Calculated properties

intermetallic Pd₄CuAl in Cmmm, no. 65
functional: DFT-r2SCAN
ε″ (interband, 0.5 eV): 46
ε″ (interband, 0.75 eV): 30
ε″ (interband, 1 eV): 32
ε″ (interband, 1.25 eV): 27
ε″ (interband, 1.5 eV): 21
ε″ (interband, 2 eV): 15

intermetallic MoRu₃ in Pmm2, no. 25
functional: DFT-r2SCAN
ε″ (interband, 3 eV): 32
ε″ (interband, 5 eV): 12

intermetallic Zr₂TaRu₃ in Cmmm, no. 65
functional: DFT-r2SCAN
ε″ (interband, 0.5 eV): 64
ε″ (interband, 0.75 eV): 37
ε″ (interband, 1 eV): 26
ε″ (interband, 1.25 eV): 23
ε″ (interband, 1.5 eV): 20
ε″ (interband, 2 eV): 22

MnCo3H4 in Pm-3m
functional: DFT-r2SCAN
ε″ (interband, 0.5 eV): 33
ε″ (interband, 0.75 eV): 20
ε″ (interband, 1 eV): 11
ε″ (interband, 1.25 eV): 16
ε″ (interband, 1.5 eV): 20
ε″ (interband, 2 eV): 34